[transition-state theory on rev-vdW-DF2//r2SCAN+rVV10] methylated amorphous SiO2 (a model of SiOCH), with 2.8 Si-CH3 and 1.4 OH per nm², carrying the product of O-H* + RuCp2 → O-Ru(C5H5)* + CpH, H2 adsorbed, supercell area of 1.45 nm² (remark: not checked against measurements; one patch of a glass that a learned potential made; the slab may have a lower form): Arrhenius activation energy for molecular desorption (250 °C) = 0.29 eV, log10 of the first-order rate constant for molecular desorption in s⁻¹ at 150 °C = 11.8, log10 of the first-order rate constant for molecular desorption in s⁻¹ at 250 °C = 12.5, log10 of the first-order rate constant for molecular desorption in s⁻¹ at 350 °C = 12.9
[transition-state theory on HSE06-D3(BJ)//r2SCAN+rVV10] amorphous Si3N4 surface with 4.3 NH2 nm⁻² and 4.3 NH nm⁻², trimethylamine adsorbed, supercell area of 1.16 nm² (remark: not checked against measurements; one patch of a glass that a learned potential made; the slab has a lower form): Arrhenius activation energy for molecular desorption (250 °C) = 0.50 eV, log10 of the first-order rate constant for molecular desorption in s⁻¹ at 150 °C = 9.8, log10 of the first-order rate constant for molecular desorption in s⁻¹ at 250 °C = 10.9, log10 of the first-order rate constant for molecular desorption in s⁻¹ at 350 °C = 11.7, log10 of the first-order rate constant for molecular desorption in s⁻¹ at 450 °C = 12.2